* triclinic Bi3LaO6 in P1: r²SCAN density 7.78 g/cm³, cohesive energy 4.66 eV/atom
* orthorhombic Ge in Cmcm: r2SCAN+rVV10 net magnetic moment 0.00 μB/atom
* Al4Si2C5 in P21/c: HSEsol volume 10.9 Å³/atom
* hexagonal N17Ti16 in P-6m2: r2SCAN+rVV10 bulk modulus 297 GPa
* hexagonal Co6Fe6Si5Te3 in P-6: r²SCAN (remark: the magnetic order is undecided) net magnetic moment 0.00 μB/atom
* UZr7B16 in P6/mmm: r²SCAN formation energy -0.95 eV/atom
* tetragonal PSi in P4/m: r²SCAN net magnetic moment 0.00 μB/atom
* orthorhombic NaS4SiSr4 in Pban: HSE06 calculated band gap 1.53 eV